Simulation summary

lithium metathioborate [No. 122] by time-dependent LDA => main peak position of the TDDFT energy-loss function 20.8 eV
EuOsB4 [Cmmm] by time-dependent LDA => main peak position of the TDDFT energy-loss function 31.8 eV
Tc3C [No. 166] by time-dependent LDA => main peak position of the TDDFT energy-loss function 28.6 eV
VCr2AlC2 [P63/mmc] by time-dependent LDA => main peak position of the TDDFT energy-loss function 24.3 eV
WRu2B5 [No. 156] by time-dependent LDA => main peak position of the TDDFT energy-loss function 27.0 eV
Os2AlSi [No. 225] by time-dependent LDA => main peak position of the TDDFT energy-loss function 24.9 eV
lithium chloride [No. 216] by time-dependent LDA => main peak position of the TDDFT energy-loss function 15.6 eV
Mo2TcAlSi5 [No. 107] by time-dependent LDA => main peak position of the TDDFT energy-loss function 21.4 eV